DFT results

Calculations on CaMnTi(PO4)3 (Cc) with r2SCAN+U yield a m_e* (⊥ bc) of 0.78 m0, an electron effective mass m_e* along the c direction of 2.0 m0 and a m_e*[010] of 2.0 m0.